DFT results

When BiZnAsO [R-3m] is calculated with hybrid DFT (HSE06), the calculated band gap is 0.6 eV.
When Cs2TlInTe2 [Pm] is calculated with DFT (r2SCAN), the calculated band gap is 1.4 eV.
When In2PbBr6 [R3] is calculated with hybrid DFT (HSE06), the calculated band gap is 2.8 eV.
We ran evGW0@r2SCAN on CdAlSbTe [R3m] and found that its calculated band gap is 2.0 eV.